First-principles data

Na3Mn3GeO8 (C2/m) / r2SCAN+U / magnetisation 0.28 T
CaAgBi (Pnma) / r2SCAN+rVV10 / sunlight absorbed by an opaque piece 54 % / daylight through a 10 nm film 20 % / width of hyperbolic range 0.00 eV / mean interband ε2 from 800 to 2500 nm 5.3
Y2PdTe (Cmcm) / r2SCAN+rVV10 / electrons per atom (filled shells, Te 5p) 4.5 / band centre from the Fermi level (filled shells, Te 5p) -4.00 eV
La$_3$SnO (Cmmm) / r2SCAN+rVV10 / bulk modulus 65 GPa
KBaB$_5$O$_9$ (P2$_1$/c) / r2SCAN with spin–orbit coupling / r2SCAN gap with the coupling 5.53 eV
Sc$_4$Ir$_2$Pt (R$\bar{3}$m) / r2SCAN / plasma frequency 4.11 eV / rms Fermi velocity 4.92 ×10⁵ m/s / resistivity times mean free path 14.8 ×10⁻¹⁶ Ω m² / lowest plasma frequency 4.09 eV / highest plasma frequency 4.15 eV / resistivity times mean free path along best axis 14.3 ×10⁻¹⁶ Ω m²
La2Pt2Zn3 (C2/m) / r2SCAN / reflectance (450 nm) 50 % / reflectance (550 nm) 55 % / reflectance (633 nm) 58 % / reflectance (650 nm) 58 %
CsCaInCl6 (P312) / HSE06 / calculated band gap 5.36 eV
Rh2PtGa2 (P-3m1) / r2SCAN / calculated band gap with spin-orbit coupling 0.00 eV
RbAgHg2Br6 (C2/c) / r2SCAN+rVV10 / electrons per atom (filled shells, Rb 4p) 6.0 / band centre from the valence band top (filled shells, Rb 4p) -9.46 eV / electrons per atom (filled shells, Ag 4d) 9.9 / band centre from the valence band top (filled shells, Ag 4d) -2.07 eV / electrons per atom (filled shells, Hg 5d) 10 / band centre from the valence band top (filled shells, Hg 5d) -6.01 eV
WMoRhIr (Pmmm) / r2SCAN / nearest neighbours (Rh–Ir) 2.75 Å / nearest neighbours (W–Mo) 2.75 Å
Na$_2$CaPbCl$_6$ (R3) / r2SCAN+rVV10 / calculated band gap 4.73 eV
SmFeC$_2$ (Amm2) / r2SCAN / elastic constant (C44) 118 GPa / elastic constant (C55) 74.8 GPa / elastic constant (C66) 78.4 GPa
Pb$_2$NbO$_2$(SeO$_3$)$_2$Cl (P2$_1$) / r2SCAN / field gradient Vzz (Nb) -5.92 ×10²¹ V/m² / field gradient's asymmetry (Nb) 0.56 / quadrupole coupling size (Nb) 45.8 MHz / highest NQR line (Nb) 7.43 MHz / field gradient Vzz (Cl) 2.66 ×10²¹ V/m² / field gradient's asymmetry (Cl) 0.96
MgZnPdO$_4$ (Imma) / GW (G0W0 from r2SCAN) / calculated least direct gap 2.49 eV / quasiparticle weight at valence top 0.73 / quasiparticle weight at conduction bottom 0.76 / calculated band gap with spin-orbit coupling 2.50 eV / calculated least direct gap with spin-orbit coupling 2.50 eV
Na$_2$Pt(SeO$_3$)$_2$ (C2/m) / HSE06 / calculated band gap 3.47 eV